Calculations on the (110) surface of Ba2LaRhO6 (Fm-3m) (9.0 Å film) with MACE-MPA-0 (machine-learned potential) yield a specific surface energy of 1.05 J/m². Calculations on Cu2Mg4Ni (0001) (R-3m) (d_slab = 7.0 Å) with HISS (remark: doubtful: it includes the strain energy of another functional's geometry) yield a specific surface energy of 0.83 J/m². Calculations on lanthanum indate (010) (P2_1/m) (d_slab = 4.1 Å) with PET-OMat-S (machine-learned potential) yield a specific surface energy of 0.71 J/m². Calculations on Ge2HfO6Ti (11-20) (R3m) (d_slab = 8.4 Å) with DFT-r2SCAN yield a specific surface energy of 0.76 J/m². Calculations on PSe4Y (P-1) with rVV10 yield a conduction-band effective mass of 0.60 m_e. Calculations on Br7Mn2Rb3 (100) (I4/mmm) (d_slab = 7.9 Å) with PET-OMat-S (machine-learned potential) (remark: not the ground state) yield a specific surface energy of 0.12 J/m². Calculations on Al2Co3Ti2 (11-20) (R3m) (d_slab = 4.1 Å) with DFT-r2SCAN (remark: doubtful) yield a WF of 3.94 eV. Calculations on vanadium tetraphosphide (C2/c) with DFT-r2SCAN yield a V/N of 15.7 A^3/atom. Calculations on Ga substituting for Si (site 2 of 5) in Si4C (Imm2) (1 in 40) with r2SCAN+SOC (remark: doubtful: it includes the strain energy of another functional's geometry) yield a ΔE_sub of 0.53 eV. Calculations on the (11-20) surface of ZnSe (R3m) (9.9 Å film) with HSEsol yield a calculated minimum direct band gap of 2.835 eV. In experiments on bulk ZnSe (F-43m), the band gap is 2.67 eV (300 K, direct). With DFT-PBEsol, we obtain for a neutral Ti-site vacancy (V(Ti)) (site 2 of 2) in HfO8SiTi2 (Imm2) (periodic cell with 48 atoms) (remark: doubtful: the moment doesn't fit the electron count, so bands are partly filled on this k-mesh) a net μ_spin per cell of 2.824 μB and a highest spin magnetic moment among all atomic sites of 0.416 μB. With DFT-HSE06, we obtain for a neutral Ag-site vacancy (V(Ag)) in Ag2BPd6 (Fm-3m) (36-atom supercell, referenced to the pure elements) (remark: doubtful: it includes the strain energy of another functional's geometry) an energy of formation of 1.62 eV. With DFT-r2SCAN, we obtain for a neutral Ta-site vacancy (V(Ta)) (5-fold site) in C4Sc2Ta3 (C2/m) (27-atom supercell, referenced to the pure elements) an energy of formation of 5.48 eV. Calculations on Pb-site Sb (Sb(Pb)) in tetragonal lead titanate (P4mm) (1/8 substitution) with DFT-r2SCAN yield an a-axis lattice constant of 3.862 Å, a unit-cell edge length c of 4.407 Å, a doped-site bond distance d_avg, averaged over the 8 nearest neighbours of 2.539 Å and a lattice volume change on a per-atom basis of -0.771 %. Calculations on CrCs4Te4 (I-42m) with GAM (remark: doubtful: it includes the strain energy of another functional's geometry) yield a formation energy from the elements of -0.64 eV atom⁻¹. Calculations on Pb2SSe4Sn4Te (Cmmm) with DFT-r2SCAN yield a V/N of 28.6 A^3/atom. With r2SCAN+SOC, we obtain for the (110) surface of MgTiTa (P4/nmm) (9.2 Å film) (remark: doubtful: it includes the strain energy of another functional's geometry) a specific surface energy of 1.77 J/m². Calculations on a neutral Ga-on-La antisite in LaSc2Ga2 (I4/mmm) (25-atom cell) with DFT-HSE06 yield a DOS within ~0.4 eV of EF of 0.708 states/eV per atom. With DFT-r2SCAN, we obtain for the (11-20) surface of Hf4AuZnC2 (P-6m2) (4.9 Å film) a DOS within ~0.2 eV of EF of 0.752 states/eV per atom. With HISS, we obtain for Cs2GeP2 (Ibam) a calculated largest energy gap near the Fermi level of 2.198 eV and a calculated HOMO-LUMO energy gap ΔEHL of 2.198 eV. Calculations on Y-site Lu (Lu(Y)) in AgCCrY2 (P4/mmm) (1/12 substitution) with SevenNet-l3i5 (machine-learned potential) yield a ΔE_sub of -0.08 eV. With DFT-r2SCAN, we obtain for N-site F (F(N)) in anti-NiAs-type niobium nitride (1/18 substitution) a ΔE_sub of 1.65 eV. With DFT-r2SCAN, we obtain for BaFeSi3 (100) (I4mm) (d_slab = 12.7 Å) a DOS within ~0.2 eV of EF of 0.570 states/eV per atom, a DOS spin polarization near EF of -36.28 % and a highest spin magnetic moment among all atomic sites of 2.611 μB. Calculations on AlAu2Sr2 (100) (Fdd2) (d_slab = 8.1 Å) with DFT-PBEsol yield a WF of 3.00 eV. With DFT-HSE06, we obtain for a (001)-oriented film of Ba2Ga2Pd (approximately 11 Å thick, indexed in the ordered unit cell, with In on the outermost Ga sites) a DOS within ~0.2 eV of EF of 0.722 states/eV per atom. Calculations on Ca2PRh3 (R-3m) with DFT-r2SCAN yield an a-axis lattice constant of 5.487 Å and a unit-cell edge length c of 11.53 Å. With DFT-HSE06, we obtain for a neutral Al-site vacancy (V(Al)) (site 2 of 2) in AlB2N3 (Pm) (periodic cell with 48 atoms) a calculated HOMO-LUMO energy gap ΔEHL of 2.018 eV, a net μ_spin per cell of 1 μB and a highest spin magnetic moment among all atomic sites of 0.296 μB. With DFT-HSE06, we obtain for Pd-site Al (Al(Pd)) (4-fold site) in palladium silicide (P31m) (1/18 substitution) (remark: doubtful: it includes the strain energy of another functional's geometry) a ΔE_sub of 1.43 eV. Calculations on B-site Ga (Ga(B)) in B2CoFe4Si (Fmmm) (1/8 substitution) with DFT-r2SCAN yield a DOS within ~0.4 eV of EF of 0.692 states/eV per atom, a DOS spin polarization near EF of -57.75 %, a net μ_spin per cell of 41.36 μB and a highest spin magnetic moment among all atomic sites of 2.454 μB. With DFT-PBEsol, we obtain for Ba3LaS4 (P2/c) a DOS within ~0.4 eV of EF of 0.293 states/eV per atom, a Hill-averaged shear modulus GH of 30.27 GPa, an E_Hill of 76.79 GPa, a Poisson's ratio νH in the Hill approximation of 0.269, a longitudinal sound velocity vl (polycrystalline) of 4.466 km s⁻¹ and a speed of sound (shear waves, polycrystal) of 2.513 km s⁻¹. With rVV10, we obtain for an ultrathin sheet of BrHHfSe (R3m) (1L) (remark: doubtful) an ionization potential (IP) of 6.23 eV. With DFT (LDA), we obtain for Sn substituting for Ga (next to 1 Ga and 3 Te) in a sheet of Ga2TeS (1 in 18) (remark: doubtful) a WF of 4.25 eV.